{"compound": "monoclinic Fe₃MnB₄", "space_group": "Pm", "system": "biaxial ε∥ = -2%, (001) plane", "method": "PET-OMat-S (machine-learned potential)", "energy difference ΔE with respect to the unstrained lattice [meV/atom]": 9.145, "average in-plane normal stress (+ tensile, − compressive) [GPa]": -9.114}
{"compound": "trigonal SnCuAuAg", "space_group": "P3m1", "system": "biaxial ε∥ = -1%, (0001) plane", "method": "GGA-PBEsol", "remark": "doubtful", "energy difference ΔE with respect to the unstrained lattice [meV/atom]": 2.062}